Simulation summary

Compound  Symmetry  Case  Method  Remark  Result
2×1-reconstructed Si(001) with unrebonded SB steps, otherwise H-terminated  -  reaction PH2* + H* → PH* + H2(g) (elimination from an adsorbed fragment; the group's H leaves with the other site's H, and its P atom bonds to that site) at two neighbouring atoms of a step's edge (Si-PH2 and Si-H), 4.73 nm² cell  r²SCAN+rVV10  not checked against measurements  overall reaction energy, products separated 1.20 eV; reaction energy ΔE before by-product desorption, products adsorbed 1.15 eV; energy cost of desorbing the gaseous product from the surface 0.06 eV
gaseous GaCl3(SMe2)  -  name: trichloro(dimethyl sulfide)gallium  ωB97X-D3(BJ)  -  ∠(Cl–Ga–S)_max 102 °
electron-attachment-induced cleavage of vapor-phase SnF2(OH)2 into neutral SnF(OH)2 and the atomic fluorine anion  -  -  B2GP-PLYP-D3(BJ)//ωB97X-D3(BJ)  not checked against measurements  reaction threshold energy from thermochemistry at 0 K 1.32 eV
Ir(100) with one top-layer Ir atom replaced by Ta  -  -  rev-vdW-DF2  this method missed its lab check on pure metals; the real surface reconstructs, unlike this one  substitution energy E_sub (Ta on the Ir site, elemental solid reference states) -1.62 eV; ΔE_seg (this site minus the equivalent site at 3.8 Å depth) 0.30 eV
Ti-alloyed polar Pca2₁ HfO2 with Ti on 18.8% of cation sites  -  stress-free, one quasi-random Hf26Ti6O64 cell, uniform polarization reversal with the polar and spacer layers swapping roles  r²SCAN+rVV10  -  VTS per cation 34.05 Å³; calculated E_gap (at the transition state) 3.5 eV
tetragonal Sc2Rh5GaB2 (scandium rhodium gallium boride)  P4/mbm  r2SCAN structure  r²SCAN + Boltzmann transport with a constant relaxation time  this method missed its lab check on Hall coefficients for a constant mean free path; so anisotropic that a polycrystal's value can lie far from the mean  ordinary Hall coefficient R0 at 295 K in a weak field parallel to a (negative for electron-like carriers) 6.44 ×10⁻¹⁰ m³/C; RH (ordinary, B → 0, B ∥ c, T = 295 K, negative if electron-like) 17.5 ×10⁻¹⁰ m³/C; ordinary RH at 295 K (low-field limit, directional average, negative if electron-like) 10.1 ×10⁻¹⁰ m³/C
gaseous Ga(OMe)3  -  name: trimethoxogallium  PBE0-D3(BJ)//ωB97X-D3(BJ)  not checked against measurements  vertical IP 9.66 eV; ionization energy (adiabatic, cation rearranged) 8.77 eV; AEA 0.78 eV; anion VDE 1.92 eV
reactant complex (RC) for NbCl5 + (CH3)2NNH2 → Nb(CH3N(CH3)NH)Cl4 + HCl (protolysis, gas phase)  -  singlet  ωB97X-D3(BJ)  -  separation of the hydrogen and chlorine atoms between which the reaction forms a bond 2.62 Å; Mayer bond order of the H–Cl bond formed in the reaction 0.00